Calculated properties

- a-Al2O3 with a surface OH coverage of 7.2 per nm², Mo(C6H6)2 adsorbed on a full inhibitor layer of acetylacetone (enol) (bound by Hacac + OH* → C5H7O2* + H2O; 3.6 per nm²), less one molecule per cell,, A = 1.11 nm² per cell: rev-vdW-DF2//r2SCAN+rVV10 (remark: not checked against measurements; a structure isn't fully relaxed; one patch of a glass that a learned potential made; the slab has a lower form) adsorption energy of the intact molecule, negative when bound -0.49 eV
- methylated a-SiO2 (SiOCH model) with 2.8 Si-CH3 and 1.4 OH per nm², 1,2-ethanedithiol adsorbed, A = 1.45 nm² per cell: HSE06-D3(BJ)//r2SCAN+rVV10 (remark: not checked against measurements; one patch of a glass that a learned potential made; the slab may have a lower form) adsorption energy of the intact molecule, negative when bound -0.95 eV
- a-HfO2 with a surface OH coverage of 6.7 per nm², N,N-dimethylaniline adsorbed, A = 1.19 nm² per cell: optB88-vdW//r2SCAN+rVV10 (remark: not checked against measurements; one patch of a glass that a learned potential made) adsorption energy of the intact molecule, negative when bound -1.25 eV
- bare Ru(0001), pentakis(dimethylamido)tantalum adsorbed on a full inhibitor layer of acetylacetone (enol) (bound by Hacac → C5H7O2* + ½ H2; 2.5 per nm²), 1.57 nm² cell: optB88-vdW//r2SCAN+rVV10 (remark: not checked against measurements) adsorption energy of the intact molecule, negative when bound -1.30 eV
- pristine W(110), HfI4 adsorbed on a full inhibitor layer of acetylacetone (enol) (bound by Hacac → C5H7O2* + ½ H2; 2.7 per nm²), less one molecule per cell,, A = 1.48 nm² per cell: optB88-vdW//r2SCAN+rVV10 (remark: not checked against measurements) adsorption energy of the intact molecule, negative when bound -3.03 eV
- a-Si3N4 slab terminated by NH2 (4.3 nm⁻²) and NH (4.3 nm⁻²), diethyl sulfide adsorbed, A = 1.16 nm² per cell: HSE06-D3(BJ)//r2SCAN+rVV10 (remark: not checked against measurements; one patch of a glass that a learned potential made; the slab has a lower form) adsorption energy of the intact molecule, negative when bound -0.75 eV
- bare TiN(100) surface, methoxo(methyl)bis(methylcyclopentadienyl)hafnium adsorbed, A = 1.16 nm² per cell: rev-vdW-DF2//r2SCAN+rVV10 (remark: not checked against measurements) adsorption energy of the intact molecule, negative when bound -1.05 eV
- pristine Mo(110), trimethoxy(phenyl)silane adsorbed, A = 1.12 nm² per cell: optB88-vdW//r2SCAN+rVV10 (remark: not checked against measurements; crowded by its periodic images) adsorption energy of the intact molecule, negative when bound -3.80 eV